DFT results

Task: estimate the transition-state theory on RPBE//r2SCAN+rVV10 result for the reaction O-ZrCl(OH)2* + H2O → O-Zr(OH)3* + HCl (co-reactant's ligand exchange; following O-H* + ZrCl4 → O-ZrCl3* + HCl and then O-ZrCl3* + H2O → O-ZrCl2(OH)* + HCl and then O-ZrCl2(OH)* + H2O → O-ZrCl(OH)2* + HCl; the grafted Zr is bonded to one O and one OH of the surface) on α-cristobalite SiO2(101) at a hydroxyl coverage of 4.9 nm⁻² (one OH per silanol Si) (1.63 nm² cell) (remark: r2SCAN+rVV10 missed its lab check on barriers; the products lie above the transition state; the saddle may be that of another motion).
Answer: log10(k/s⁻¹) from the adsorbed state at 300 °C 8.8 and log10(k/s⁻¹) from the adsorbed state at 400 °C 9.4

Q: What does r2SCAN+rVV10 + harmonic transition-state theory on rescaled r2SCAN geometries and vibrations give for F migration by the interstitial mechanism in Ta2C in P-3m1 (in the fastest direction, within the (001) plane, under 1 bar of F2, as if the solution stayed dilute and no compound formed) (remark: not checked against measurements; one saddle of the network is mostly a move of host atoms, with an assumed prefactor; beyond the dilute limit, so only a formal value)?
A: The base-10 logarithm of the permeability in atoms per meter per second at 100 °C is 7.0, the base-10 logarithm of the permeability in atoms per meter per second at 400 °C is 11.7 and the base-10 logarithm of the permeability in atoms per meter per second at 800 °C is 14.0.

Task: estimate the rev-vdW-DF2 result for the reaction Ni(CH2CHCH2)2(g) + 2 SiH3CH3(g) → NiSi2(s) + 3 C2H4(g) + C2H2(g) + 4 H2(g) (remark: this method missed its lab check, putting depositions too far uphill).
Answer: reaction energy (electronic) 2.33 eV, Gibbs free energy of reaction at 200 °C and 1 bar partial pressure of each gas -1.10 eV, Gibbs free energy of reaction at 300 °C and 1 bar partial pressure of each gas -1.73 eV and Gibbs free energy of reaction at 400 °C and 1 bar partial pressure of each gas -2.36 eV

Q: What does rev-vdW-DF2 give for an ordered monolayer of the aminosilane C22H49NSi (O-H* + R-SiMe2(NMe2) → O-SiMe2R* + HNMe2, R = octadecyl) on Si(111), with one OH on each top Si atom (2.61 molecules per nm², 1 per cell) (remark: this kind of calculation missed its lab check; such tilts were far too large)?
A: The chain tilt θ_t away from the perpendicular to the surface is 62 degrees.

Task: estimate the r2SCAN result for an O atom (bonded to 3 In and 1 Zn at 2.11 to 2.25 Å) in amorphous In-Ga-Zn oxide (In:Ga:Zn = 3:2:1) (defect-free, quenched sample 7) (remark: such values missed their lab check; a learned potential made the glass).
Answer: oxygen-17 quadrupolar coupling C_Q 2.89 MHz and electric-field-gradient (EFG) asymmetry η 0.89

Q: What does DD-PBE0 on HSE06 geometries give for Li on Al's site next to S on N's site in wurtzite AlN in P63mc (charge +1, spin 1, about Cs symmetry, nucleus: Al with 4 N at 1.86 to 1.93 Å, 1.93 Å from the atom with the most spin, mean of 2 alike) (remark: the isotropic part lacks core polarization)?
A: The ²⁷Al isotropic hyperfine coupling constant is -11.2 MHz and the ²⁷Al dipolar hyperfine coupling b (A_∥ = a_iso + 2b) is 1.17 MHz.

Task: estimate the rev-vdW-DF2 + harmonic transition-state theory result for H diffusion toward the bulk at the Mo/Si-terminated (110) face of MoSi2 in its tetragonal form (the most weakly bound atom of an adsorbed layer of 9.3 H atoms/nm² (5 per cell), with the others left on the surface, from its most stable site up to 2.15 Å deep to that 2.15 to 4.3 Å deep, no tunneling) (remark: not checked against measurements).
Answer: decadic logarithm of the 200 °C rate coefficient in s⁻¹ 6.5, decadic logarithm of the 300 °C rate coefficient in s⁻¹ 7.6 and decadic logarithm of the 400 °C rate coefficient in s⁻¹ 8.5

Q: What does r2SCAN with HSE06 band edges give for a scandium atom occupying a tin lattice site in inverse spinel zinc orthostannate in P4_122, No. 91 (with the pure elements as reservoirs) (remark: not checked against measurements)?
A: The energy of defect formation with the Fermi level at the gap centre is -3.29 eV and the favored charge state for the Fermi level at the gap center is -1 e.

Task: estimate the LDA on PBEsol geometries result for randomly distributed Ar_Ru substitutional defects in RuAl (ruthenium aluminide) in Pm-3m, No. 221 (6.1 per 100 lattice sites, or 12% of the Ru sites) (remark: many defects may have changed form on relaxing).
Answer: N(E_F) 0.62 states/(eV atom)

Q: What does rev-vdW-DF2 give for ZrCl3* → ZrCl2* + Cl* over the clean Al-terminated D023-ZrAl3(110) surface (remark: this method missed its lab check)?
A: The E_a from the adsorbed reactant is 0.39 eV.

Task: estimate the r2SCAN result for tantalum impurity atoms dissolved in OsAl in Pm-3m, No. 221 (rich limits set by the pure elements or spontaneous vacancies, ignoring other compounds) (remark: this method missed its lab check; this route is in doubt).
Answer: equilibrium activation energy Q for diffusion via Os vacancies in the Os-rich limit, measured from its lowest-energy site 6.05 eV and equilibrium E_a for Os-vacancy-assisted diffusion from the ground-state site, Al-rich 3.40 eV

Task: estimate the r2SCAN on HSE06 geometries result for a niobium–vacancy defect pair (Nb_Hf–V_O) in monoclinic hafnia in P2_1/c, No. 14 (charge +2, spin 1/2, on the O site with 3 Hf at a mean 2.08 Å, about C1 symmetry, nucleus: O with 3 Hf at 2.17 to 2.24 Å and 1 Nb at 2.18 Å, 2.18 Å from the atom with the most spin) (remark: in a test radical the isotropic part was over 25% off the all-electron value).
Answer: isotropic ¹⁷O hyperfine constant A_iso -8.32 MHz and axial component of the ¹⁷O hyperfine tensor, (A∥ − A_iso)/2 -2.29 MHz